First-principles data

PBEsol predicts that tetragonal Rb<sub>2</sub>SF<sub>4</sub>Br<sub>2</sub> (I4/mmm) has a K<sub>0</sub> of 15 GPa.

LDA predicts that 1T-HfS2 (P-3m1) (at 4.5 GPa) has a V/N of 19 Å3/atom.

PBEsol gives hexagonal Nb<sub>4</sub>TaCN<sub>4</sub> (P-6m2) a ΔE<sub>f</sub> of -1.1 eV per atom.

r2SCAN gives K2Mg2Si2O7 (P-31m) (at 1.5 GPa) a V/N of 11 Å3/atom.

PBEsol predicts that orthorhombic InGa<sub>3</sub>AlN<sub>5</sub> (Imm2) has a K<sub>0</sub> of 178 GPa.

r2SCAN gives LiCaCoH6 (F-43m) a static dielectric constant κ of 12.

LDA predicts that orthorhombic cobalt digermanide (Cmce) (+3% biaxial strain in the (100) plane) has a density of states within about 0.4 eV of the Fermi energy of 0.510 states/eV per atom, an E<sub>strained</sub> − E<sub>unstrained</sub> of 19.80 meV atom⁻¹ and an average in-plane stress (tensile positive) of 7.354 GPa.

r2SCAN gives tetragonal HfZrSn<sub>2</sub>As<sub>2</sub> (P4mm) a ρλ along the c-axis of 22.81 10⁻¹⁶ Ω m².

r2SCAN+SOC predicts that Hf3As4 (I-43d) has a density of states within about 0.4 eV of the Fermi energy of 0.161 states/eV per atom.

LDA gives Ca2RhN2 (I4/mmm) a ΔE<sub>f</sub> of -0.8 eV per atom.

r2SCAN predicts that cubic CrAu<sub>3</sub> (Pm-3m) has a ΔE<sub>f</sub> of -0.1 eV per atom.

PBEsol predicts that monoclinic NaPS (P2<sub>1</sub>/m) (remark: doubtful: the gap is so narrow that the bands may be crossed or inverted) has a theoretical E<sub>g</sub> (direct) of 0.372 eV.

PBEsol gives orthorhombic NiCu<sub>3</sub>Al<sub>2</sub> (Cmmm) a softest optical mode frequency at q = 0 (negative if unstable) of 141.6 cm⁻¹.

optB88-vdW predicts that rhombohedral Ga<sub>2</sub>Se<sub>2</sub>Te (R3m) has a ΔE<sub>f</sub> of -0.4 eV per atom.

AM05 predicts that cubic Mg<sub>3</sub>ZnSe<sub>4</sub> (P-43m) has a K<sub>0</sub> of 50 GPa.

r2SCAN+D3(BJ)-ATM gives rhombohedral BaSnS<sub>3</sub> (R-3c) a CBM effective mass of 1.44 m_0.